DFT results

When Cl substituting for O ($\mathrm{Cl_{O}}$) in baddeleyite (ZrO$_2$) (charge +2, spin 1/2, on the O site with 3 Zr at a mean 2.09 Å, about C1 symmetry, nucleus: O with 3 Zr at 2.15 to 2.33 Å and 1 Cl at 2.40 Å, with the most spin) is calculated with DD-PBE0 on HSE06 geometries (remark: this charge is never the stable one), the Fermi contact hyperfine coupling a$_{iso}$ of ¹⁷O is -42.3 MHz, the ¹⁷O dipolar hyperfine coupling T (A∥ = a$_{iso}$ + 2T) is -111 MHz, the oxygen-17 quadrupole coupling constant (QCC) is -12.0 MHz and the spin density integrated over the atom's Voronoi cell is 0.709 electrons.